DFT results

With DFT-LDA, we obtain for the Zn_Ge^{0} defect (site 2 of 2) in Ge2MgO6Zn (R3) (supercell size: 40 atoms, reference: pure elements) (remark: doubtful: it includes the strain energy of another functional's geometry) a defect formation energy of 4.1 eV.